Simulation summary

Q: What does DFT (PBE) give for AlBiO4 (space group P3221, trigonal) (remark: doubtful: it includes the strain energy of another functional's geometry)?
A: The formation energy is -1.41 eV per atom.

Q: What does MACE-MPA-0+D3(BJ) (machine-learned potential) give for La2YAlO6 (space group P3m1, trigonal)?
A: The formation energy is -3.28 eV per atom.

Q: What does DFT (PBE) give for Ta4Co7P6 (space group Im-3m)?
A: The formation energy is -0.54 eV per atom.

As measured, SnO (P4/nmm) has a formation enthalpy of -286 kJ/mol (tetragonal).
Q: What does MACE-MPA-0 (machine-learned potential) give for α-SnO (space group P4/nmm) (started as Cmce) (remark: doubtful: it includes the strain energy of another functional's geometry)?
A: The formation energy is -1.41 eV per atom.

Task: estimate the DFT (r2SCAN) result for Sc4Y2O9 (space group R3, rhombohedral) (remark: doubtful: it includes the strain energy of another functional's geometry).
Answer: formation energy -3.76 eV per atom

Task: estimate the DFT (PBEsol) result for SnSi11 (space group P3m1, trigonal).
Answer: formation energy 0.06 eV per atom

Q: What does PBE+U give for BiMn5Co2O12 (space group C2/m, monoclinic)?
A: The formation energy is -1.76 eV per atom.

Q: What does PBEsol+D3(BJ) give for a two-dimensional (2D) nanosheet of Sn2AsPCl2 (remark: doubtful: it includes the strain energy of another functional's geometry)?
A: The formation energy is -0.27 eV per atom.

Q: What does MACE-MPA-0+D3(BJ) (machine-learned potential) give for CdZn3O4 (space group P1, triclinic) (P1 order with 42% unlike pairs)?
A: The formation energy is -1.44 eV per atom.

Q: What does PET-MAD-S 1.6+D3(BJ) (machine-learned potential) give for Zn2NCl (space group P3m1, trigonal)?
A: The formation energy is -0.48 eV per atom.

Q: What does DFT (PBE) give for IrCo2Ni (space group P3m1)?
A: The formation energy is 0.06 eV per atom.

Task: estimate the DFT (PBE) result for CsCl-type CuZr.
Answer: formation energy -0.12 eV per atom

Task: estimate the LAK result for Zr3Ti3In2C2 (space group Pmmm, orthorhombic) (remark: doubtful: it includes the strain energy of another functional's geometry).
Answer: formation energy -0.58 eV per atom

Q: What does DFT (LDA) give for SrCaNi5Zn5 (space group Cmm2)?
A: The formation energy is -0.24 eV per atom.

In experiments on CsAlH4 (phase not stated), the formation enthalpy is -164.8 kJ/mol (single crystal).
Task: estimate the DFT (LDA) result for CsAlH4 (space group Pnma, orthorhombic) (remark: doubtful: it includes the strain energy of another functional's geometry).
Answer: formation energy -0.29 eV per atom

Task: estimate the rev-vdW-DF2 result for PdCo2Si6 (space group P-3m1, trigonal).
Answer: formation energy -0.38 eV per atom